DFT results

monoclinic Mg₂LiInSe₄ in No. 8 by HSE06 -> average distance from the Li site to its 4 nearest neighbors 2.554 Å
monoclinic Li₂ZnIn₂Se₄S in No. 8 by GGA-PBEsol -> average distance from the Li site to its 4 nearest neighbors 2.487 Å
monoclinic Li₂CuGaF₆ in No. 12 by r²SCAN -> average distance from the Li site to its 4 nearest neighbors 2.015 Å